Calculated properties

N12-SX gives the (11-20) surface of Cd3Hg2SeTe4 in R3m (6.8 Å film) a calculated band gap of 1.82 eV. r2SCAN gives Rh$_{4}$Co (110) in I4/m (film thickness 12.5 Å) a calculated band gap of 0.00 eV. HSE06 gives a thin (001)-oriented layer of Ti$_{3}$Ni (ca. 8 Å thick, outermost nickel exchanged for copper) a calculated band gap of 0.00 eV. HSE06 gives Li$_{4}$Ba$_{4}$BiSb$_{3}$ in I4mm a calculated band gap of 0.73 eV. rVV10 predicts that a sheet of PbMn2I6 in C2/m (1 layer) has a calculated band gap of 1.29 eV. HSE06 gives CsNiAs in P-1 a calculated band gap of 0.00 eV. r2SCAN gives RuCuAl$_{4}$ (101) in P4/mmm (film thickness 10.0 Å) a calculated band gap of 0.00 eV. HSE06 predicts that Hf$_{5}$In$_{3}$ in P4/mmm has a calculated band gap of 0.00 eV. PBEsol+DMFT gives a (110) film of TiCoNiCu (about 8 Å thick, with Al for the outermost Cu) a calculated band gap of 0.00 eV. HSE06 gives Ti$_{2}$MoAu (110) in P4/mmm (film thickness 4.5 Å) a calculated band gap of 0.00 eV. optB88-vdW gives SbAs$_{3}$Te$_{3}$ in Cm a calculated band gap of 0.00 eV. HSE06 gives Au$_{5}$In$_{2}$ in C2/c a calculated band gap of 0.00 eV. HSE12 predicts that Hf$_{2}$Rh$_{6}$C (111) in Fm$\bar{3}$m (film thickness 9.2 Å) has a calculated band gap of 0.00 eV. HSE06 gives CoAl$_{6}$Ge$_{2}$ in P$\bar{6}$2m a calculated band gap of 0.00 eV. HSE06 gives WNi$_{3}$ (100) in I4/mmm (film thickness 5.3 Å) a calculated band gap of 0.00 eV. rev-vdW-DF2 predicts that a (100) film of ZrPd2Zn2 (about 11 Å thick (on the ordered crystal's own axes)) has a calculated band gap of 0.00 eV.